DFT results

When the complex formed by an oxygen atom occupying a fluorine lattice site and the fluorine vacancy in fluorite CaF2 (charge 0, C2v symmetry, local vibrational mode: the 3rd highest of 3) is calculated with HSE06 at r2SCAN's lattice (remark: may lie within the host's longitudinal optical band), the harmonic vibrational frequency is 448 cm-1.

We ran GGA-PBEsol on In/Sb co-substituted anatase TiO2 with 1 In and 1 Sb on the Ti sublattice per 8 f.u. (minimum-energy configuration among those examined, at zero applied stress) (remark: the same calculation in r2SCAN+rVV10 missed its lab check; these methods wrongly put other TiO2 phases below rutile) and found that its ΔE_tot w.r.t. the rutile-type phase is 9.4 meV per formula unit.